Simulation summary

We ran binary-encounter-Bethe (BEB) theory on G0W0 levels//ωB97X-D3(BJ) on gaseous RuH2(CO) (name: carbonyldihydridoruthenium) (remark: not checked against measurements) and found that its total electron-impact ionization cross section at 10 eV is 0.335 Å², its total electron-impact ionization cross section at 12 eV is 1.10 Å², its total electron-impact ionization cross section at 15 eV is 2.56 Å², its total electron-impact ionization cross section at 20 eV is 4.99 Å², its total electron-impact ionization cross section at 30 eV is 8.09 Å² and its total electron-impact ionization cross section at 50 eV is 10.4 Å².